We ran r2SCAN+rVV10//rev-vdW-DF2 on atomic H adsorbed on Ru(10-15) precovered with 1.8 (Cp) per nm² (1.69 nm² cell) (remark: the same calculation in rev-vdW-DF2 missed its lab check on clean surfaces) and found that its E_form (ref. H2(g)) is -0.76 eV.
When substitutional In on an Hf site near the amorphous HfO2/amorphous InGa3Zn2O8 interface (d = 5.7 Å from interface 2 (a-HfO2 side), 7-coordinated by O, EF = EV of a-InGa3Zn2O8, reservoirs tetragonal In and hcp Hf) is calculated with r²SCAN (remark: one site in one model; not converged with the cell's size; not checked against measurements), the formation energy for a defect charge of +1 is 7.41 eV.
We ran rev-vdW-DF2 on Ti(CH2)(CH3) adsorbed on the (131) surface of C54-phase TiSi2 with mixed Si/Ti termination (lattice parameters a < b < c) (remark: this method missed its lab check) and found that its ΔEf (vs. Ti(s), CH4(g), H2(g)) is 0.02 eV.
We ran HSE06 on V_Si near the interface of HfO2-capped SiO2 on Si(110) (0.6 Å into the Si from interface 4, the lower (110) face of Si against SiO2, at a site bonded to 1 O + 3 Si, Fermi level at the VBM of Si, against Si) (remark: one site in one model; the defect moves or rebonds away from this site; includes a wider rearrangement of the stack; not checked against measurements) and found that its formation energy for a defect charge of 0 is 2.62 eV.
We ran r2SCAN+rVV10//rev-vdW-DF2 on AlH(dmap) adsorbed on Al/Cu-terminated η2-CuAl(001) (axes b < c < a) (dmap: 1-dimethylamino-2-propoxide) (remark: the same calculation in rev-vdW-DF2 missed its lab check) and found that its E_form (ref. Al(s), CH4(g), H2O(g), NH3(g), H2(g)) is 1.90 eV.
We ran HSE06 on interstitial H near the interface of pseudomorphic Ge on Si(001) (0.0 Å into the Si from interface 1, bonded to 1 Ge + 1 Si at charge +1, bonded to 1 Si at charge -1, Fermi level at the VBM of Ge, against H2 molecules) (remark: one site in one model; not checked against measurements) and found that its formation energy for a defect charge of +1 is 1.79 eV, its formation energy for a defect charge of 0 is 1.92 eV and its formation energy for a defect charge of -1 is 1.59 eV.
We ran HSE06 on Al on Ga's site near the interface of amorphous Al2O3 on amorphous InGa3Zn2O8 (1.1 Å into the amorphous InGa3Zn2O8 from interface 1, at a site bonded to 4 O, Fermi level at the VBM of amorphous InGa3Zn2O8, against fcc Al and α-Ga) (remark: one site in one model; includes a wider rearrangement of the stack; not converged with the cell's size; a hybrid's energy for a metal is a doubtful reference; not checked against measurements) and found that its formation energy for a defect charge of 0 is -2.84 eV.
We ran optB88-vdW//rev-vdW-DF2 on Al(CH3)3I on Al/Cu-terminated θ-CuAl2(101) (remark: the same calculation in rev-vdW-DF2 missed its lab check) and found that its formation energy (reference phases: Al(s), CH4(g), HI(g), H2(g)) is -0.53 eV.
When zirconium on the silicon site near the interface of o-Hf0.5Zr0.5O2(100) on a-SiO2 (1.5 Å into the amorphous SiO2 from interface 1, at a site bonded to 4 O, Fermi level at the VBM of orthorhombic Hf0.5Zr0.5O2, against hcp Zr and Si) is calculated with r²SCAN (remark: one site in one model; not checked against measurements), the formation energy for a defect charge of 0 is -1.15 eV and the formation energy for a defect charge of -1 is 3.41 eV.
We ran r²SCAN on interstitial O near the interface of SiO2 on Si(001) under 1.5% biaxial tension (5.1 Å into the amorphous SiO2 from interface 2, bonded to 1 O + 1 Si at charge 0, bonded to 2 Si at charge -2, Fermi level at the VBM of Si, against O2 molecules) (remark: one site in one model; not converged with the cell's size; its depth differs with its charge; not checked against measurements) and found that its formation energy for a defect charge of -2 is 1.48 eV.
When O_i defect in amorphous In-Ga oxide, cation ratio In:Ga = 2:1 (site mean, EF set to the CBM, μ = ½E(O2)) is calculated with HSE06 (relaxed in HSE06) (remark: a learned potential made the glass; not checked against measurements, and a related check on crystals missed), the energy of formation for charge state -2 is -0.70 eV.
When near-interfacial nitrogen vacancy in the Si3N4/GaN(1-100) system (1.6 Å into the GaN from interface 2, at a site bonded to 4 Ga, Fermi level at the VBM of GaN, against N2 molecules) is calculated with HSE06 (remark: one site in one model; not checked against measurements), the formation energy for a defect charge of +2 is 0.06 eV, the formation energy for a defect charge of +1 is 0.76 eV, the formation energy for a defect charge of 0 is 3.66 eV, the formation energy for a defect charge of -1 is 6.59 eV and the formation energy for a defect charge of -2 is 10.71 eV.